{"formula": "aqueous [Mo(H3SiO4)(H2O)5]²⁺ ion", "case": "octahedral, quartet, ligand bound by 1 O, protonated at O ×3; ligand, in any protonation state: silicate", "xc": "ωB97M-V/SMD//B3LYP-D4 with no outer waters", "Wiberg bond order from Mo to the ligand's O": 0.60, "lowest Wiberg bond order from Mo to water": 0.31, "highest Wiberg bond order from Mo to water": 0.37}